DFT results

We ran r2SCAN+rVV10 on cubic SnFe2Zr (space group Fm-3m, No. 225) and found that its strong-absorption onset (α = 10 μm⁻¹) is 1.052 eV, its optical reflectance for 589 nm light is 60.98 %, its refractive index at a wavelength of 589 nm is 4.720, its absorption index k at 589 nm is 3.958, its refractive index at a wavelength of 193 nm is 1.727 and its absorption index k at 193 nm is 2.253.